DFT results

Within r²SCAN+rVV10, Rh2ZrS5 [Cmcm] is found to have a formation energy of -0.98 eV per atom.
Within r2SCAN meta-GGA, Ta2VNi6Ga3 [Immm] is found to have a bulk modulus of 211 GPa.
Within r²SCAN+rVV10, SnP2S7 [P2/c] is found to have a density of 2.50 g/cm³, an energy above competing phases of 93 meV/atom and a cohesive energy of 3.45 eV/atom.
Within r²SCAN+U, Gd2Mo2O7 [I41/a] is found to have a volume of 12.7 Å³ per atom.
Within r2SCAN meta-GGA, Re3CN [R3m] is found to have a volume of 10.9 Å³ per atom.
Within r²SCAN+rVV10, Ba3Mn4Zn4As4Te5 [I-4m2] is found to have a density of 5.55 g/cm³, an energy above competing phases of 79 meV/atom, a cohesive energy of 3.45 eV/atom and a states at Fermi level of 0.09 per eV per atom.
Within r2SCAN meta-GGA, Zr2TiGe3N8 [P21/m] is found to have a density of 5.44 g/cm³ and a cohesive energy of 5.60 eV/atom.
Mo2Si2O7 [Fdd2] was studied in r²SCAN+U, where its largest atomic moment equals 1.74 μB, its magnetisation equals 0.00 T and its lead of parallel spins over the best other order equals -46 meV per magnetic atom.